Simulation summary

According to EAM (force field), CoNiCu (P3m1, #156) (uniaxially strained by -2% along [11̄00]) has an energy relative to the unstrained cell of 2.817 meV/atom and a uniaxial stress, positive in tension of -4.003 GPa.